Task: estimate the r²SCAN result for the (100) surface plane of NbWMoSi₆ (space group Fmm2) (9.1 Å thick).
Answer: density of electronic states g(E) within roughly 0.2 eV on either side of the Fermi level 0.514 states/eV per atom

Task: estimate the PBEsol+D3(BJ) result for In₃Al₂GaP₃As₃ (space group Cm).
Answer: average electron effective mass 0.09 mₑ

Task: estimate the PBE0@PBE result for a sheet of α-MoO3 (space group Pnma) (1 layer).
Answer: ionization energy 9.95 eV
When MoO3 (Pnma) is measured, the ionisation energy is 9.5 eV.

Q: What does GGA-PBEsol give for the (001) surface plane of rock-salt HfN (space group Fm-3m) (4.5 Å thick)?
A: The average nearest-neighbor distance ⟨d_NN⟩ is 2.201 Å, the vertical distance between the film's topmost and bottommost nuclei is 2.298 Å and the minimum nearest-neighbour distance is 2.201 Å.

Task: estimate the DFT-LDA result for the (110) surface of NbC (space group F-43m) (5.1 Å film) (remark: doubtful: it includes the strain energy of another functional's geometry).
Answer: γ_surf 2.30 J/m²
In the lab, NbC (Fm-3m) shows a mean surface energy of 2.35 J/m².

Task: estimate the PBE+D3(BJ) result for the (11-20) surface plane of In₂BPSb₂ (space group P3m1) (4.2 Å thick).
Answer: ionization energy 5.01 eV

Task: estimate the r²SCAN result for Oᵢ[0] in MgCd₂Hg₃S₆ (space group Cm) (supercell of 36 atoms).
Answer: calculated largest eigenvalue gap in the neighborhood of the Fermi level 0.589 eV and calculated E_LUMO − E_HOMO 0.589 eV

Q: What does rSCAN give for defect chalcopyrite ZnGa2Te4 (space group I-4)?
A: The reciprocal of the direction-averaged inverse hole effective mass is 0.251 mₑ.

Task: estimate the GGA-PBEsol result for Yᵢ[0] in LiYS₂ (space group R-3m) (supercell of 28 atoms).
Answer: max. displacement of host atoms 3.382 Å

Q: What does PET-OMAD-S (machine-learned potential) give for the (11-20) surface plane of InGaAlAs₃ (space group P3m1) (8.2 Å thick)?
A: The γ_surf is 0.60 J/m².

Q: What does SCAN give for the (001) surface plane of SnF₂ (space group P4₁2₁2) (10.6 Å thick)?
A: The calculated smallest direct gap is 3.496 eV.

Q: What does GGA-PBEsol give for Mg4SnSiGe2O12 (space group P1)?
A: The density is 4.374 g/cm3, the average nearest-neighbor distance ⟨d_NN⟩ is 1.810 Å, the lattice parameter a is 6.013 Å, the b-axis length is 6.491 Å, the cell length c is 6.679 Å and the Sn–neighbour distance averaged over the 6 closest atoms is 2.110 Å.

Task: estimate the GGA-PBEsol result for the (11-20) surface of SnCSi6 (space group R3m) (3.8 Å film) (remark: doubtful: it includes the strain energy of another functional's geometry).
Answer: γ_surf 0.90 J/m²

Q: What does r²SCAN+rVV10 give for Nb substituting for Hf in HfTiTe4 (space group P-3m1) (1 in 4)?
A: The ΔE_sub is 1.48 eV.

Task: estimate the DFT-LDA result for Cl_C in rock-salt TaC (on 1 of 16 sublattice sites).
Answer: density of electronic states g(E) within roughly 0.4 eV on either side of the Fermi level 0.305 states/eV per atom

Task: estimate the GGA-PBEsol result for CuO (space group P4₂/mmc).
Answer: density of electronic states g(E) within roughly 0.2 eV on either side of the Fermi level 0.557 states/eV per atom and average Fermi velocity 2.983 10⁵ m/s